| formula | theory | remark | result |
|---|---|---|---|
| cubic ScAl3(100)/cubic AlSb(110) interface, lattice match 2 | r2SCAN+rVV10 with HSE06 band edges | this method failed a lab check: a barrier's change between two metals on one substrate | n-SBH 0.865 eV; p-SBH 0.689 eV |
| trigonal Co2AlSi2(0001) deposited on cubic Cu(111) | r2SCAN+rVV10 | - | work of separation 3.05 J m⁻²; minimum interfacial distance 2.23 Å; CPD 0.139 eV |
| Fm-3m TiN(100) on P-4m2 InGaP2(100) [zincblende (110)] | r2SCAN+rVV10 with HSE06 band edges | this method failed a lab check: a barrier's change between two metals on one substrate | n-SBH 0.570 eV; p-SBH 1.21 eV |
| rhombohedral Bi2Te3(0001) grown on tetragonal BiOI(001) | r2SCAN+rVV10 with HSE06 band edges | - | VBO (film relative to the substrate) 1.40 eV; CBO (film relative to the substrate) -0.345 eV |
| double perovskite TaYSr2O6 | r²SCAN | - | work of adhesion at the interface with Al(001) calculated with the r2SCAN functional 1.06 J m⁻²; interfacial energy with Al(001) (r2SCAN) 1.29 J m⁻²; Wad/W_coh with Al(001) (r2SCAN) 0.50 |
| single-layer WSSe (Se side down) supported on Td-WTe2 | r2SCAN+rVV10 with HSE06 band edges | this method failed a lab check: a barrier's change between two contacts, against spectra | n-SBH 1.23 eV; p-SBH 0.703 eV |
| cubic ZrN(100) deposited on tetragonal BaTiO3(100) | r2SCAN+rVV10 | this method failed a lab check: work of separation | work of separation 1.98 J m⁻² |
| monolayer WSSe (Se side down) on Pd(111) | r2SCAN+rVV10 with HSE06 band edges | this method failed a lab check: a barrier's change between two contacts, against spectra | n-SBH 1.27 eV; p-SBH 0.664 eV |